PtZnCaGe2 (space group I-4m2) by r2SCAN+SOC -> density of states within about 0.2 eV of the Fermi level 0.315 states/eV per atom
AlCu6Co (space group R-3m) by HISS -> density of states within about 0.2 eV of the Fermi level 0.224 states/eV per atom, spin polarisation near the Fermi level 2.01 %, largest spin moment on one atom 1.948 μB
Au4Yb (space group C2/m), In incorporated on the Au sublattice, 1/24 substitution by r2SCAN+D4 (remark: doubtful: the average over energy may be far from the value at the Fermi level itself, and can even change the other way) -> density of states within about 0.4 eV of the Fermi level 3.010 states/eV per atom
Sc5SbSe5 (space group C2/m), (100) slab, 11.5 Å slab by TM -> density of states within about 0.2 eV of the Fermi level 0.544 states/eV per atom
gamma-gallium selenide (space group R3m), Cr incorporated on the Se sublattice (site 1 of 2), 1/14 substitution by TASK -> net spin moment of the cell 4.001 μB, largest spin moment on one atom 4.179 μB
Al3CoSc2 (space group P63/mmc), neutral Sc monovacancy, calculated in a cell of 36 atoms by HSE06 -> density of states within about 0.4 eV of the Fermi level 0.391 states/eV per atom
AgPd4Ca2Sb3 (space group P-4m2) by HSE06 -> density of states within about 0.4 eV of the Fermi level 0.364 states/eV per atom
Rb2CaCl2I2 (space group I4/mmm), neutral Rb interstitial, 35-atom cell, from the pure elements by vdW-DF3-opt2 (remark: doubtful: it includes the strain energy of another functional's geometry) -> formation energy 1.25 eV
chalcopyrite-type CuPN2, Ge incorporated on the N sublattice, doped with 5% germanium by r2SCAN -> lattice constant a 4.545 Å, lattice constant c 7.767 Å, mean distance from the doped site to its 2 nearest neighbours 2.174 Å, change in volume per atom 4.778 %
MnTiO4 (space group I-4m2), (100) slab, 7.4 Å slab by vdW-DF-C09 -> electron affinity 5.76 eV
PtFe2 (space group Pnma), neutral Pt monovacancy, calculated in a cell of 24 atoms by r2SCAN -> mean outward shift of the defect site's first shell of neighbours -0.043 Å, largest shift of a host atom 0.117 Å
AgTeF6 (space group Fm-3m), (001) slab, 8.6 Å slab by r2SCAN -> surface energy 0.15 J/m2
rock-salt gallium telluride, I incorporated on the Te sublattice, 1/16 substitution by PBEsol (remark: doubtful) -> substitution energy -0.11 eV
Nb5Ge3 (space group P63/mcm), neutral Ge self-interstitial, calculated in a cell of 32 atoms by HISS -> density of states within about 0.4 eV of the Fermi level 0.421 states/eV per atom
In2SrBa2As4 (space group C2/m), (010) slab, 8.7 Å slab by LDA (remark: doubtful: it includes the strain energy of another functional's geometry) -> surface energy 0.84 J/m2
Sn3S3Se2Te (space group Cm), 2D form, 2L by HSE06+D3 (remark: doubtful) -> electron affinity 5.67 eV
TaNb4VC3 (space group P3m1), N substituting for C (next to 3 Nb and 3 V), 1 in 12 by r2SCAN -> substitution energy -1.26 eV
GaIn3S4 (space group Pm) by r2SCAN -> computed widest gap near the Fermi level 2.053 eV, computed gap between filled and empty levels 2.053 eV
V2Sc2O7 (space group C2/m) by r2SCAN+SOC -> largest spin moment on one atom 1.020 μB, largest orbital moment on one atom, in size 0.018 μB
HfCsTe2 (space group R3m) by r2SCAN -> lattice constant a 4.183 Å, lattice constant c 27.18 Å, density 6.852 g/cm³, mean distance to the nearest neighbour 3.126 Å, mean distance from Cs to its 6 nearest neighbours 3.747 Å
zinc telluride (ZnTe) (space group P-3m1), neutral Te antisite on the Zn site, 36-atom cell, Zn-rich growth conditions by r2SCAN+D3(BJ) -> formation energy 3.49 eV
vanadium ditelluride (VTe2) (space group P-6m2) by rVV10 -> lattice constant a 3.672 Å, lattice constant c 27.13 Å
TaPt3TeSe7 (space group Pm), 2D form, layer count 1 by HSE06+D3(BJ) -> computed band gap 0.00 eV
antimony selenide (Sb2Se3), S incorporated on the Se sublattice (site 1 of 2) in a sheet, 1/18 substitution by r2SCAN (remark: doubtful: the result may have an error that comes from the set-up or the analysis) -> electron affinity 3.83 eV
Ca2NCl (space group P63/mmc), (11-20) surface, 7.2 Å film by HSE06 -> computed band gap 2.15 eV
Sn6NiPd3 (space group P21/c), neutral Sn self-interstitial, calculated in a cell of 40 atoms by HSE06 -> density of states within about 0.4 eV of the Fermi level 0.320 states/eV per atom
Mg3Cd3S4Te2 (space group P3m1), neutral Cd vacancy (next to 3 S and 1 Te), 48-atom cell by r2SCAN -> mean outward shift of the defect site's first shell of neighbours -0.132 Å, largest shift of a host atom 0.285 Å
Cr4AuGaC2 (space group P-6m2) by r2SCAN+rVV10 (remark: doubtful: the cells may be in different spin or electronic states, so their differences needn't come from the stated change) -> density of states within about 0.4 eV of the Fermi level 0.918 states/eV per atom
HgCd2SeTe2 (space group Cm), (010) slab, 6.8 Å slab by LDA -> electron affinity 4.19 eV
Ga3Se2S (space group P3m1), Bi incorporated on the S sublattice (site 2 of 2), 1/6 substitution by HSE06+D3(BJ) -> computed widest gap near the Fermi level 1.179 eV, computed gap between filled and empty levels 0.000 eV, largest spin moment on one atom 0.230 μB
SnSrTeO6 (space group P312), (11-20) slab, 10.7 Å slab by HSE06 -> mean distance to the nearest neighbour 1.963 Å, distance between the film's outermost nuclei 10.04 Å, shortest distance between two atoms 1.798 Å
V2Mo3Cr4 (space group P-3m1), (10-10) surface, 14.5 Å film by HSE06 (remark: doubtful: it includes the strain energy of another functional's geometry) -> surface energy 3.48 J/m2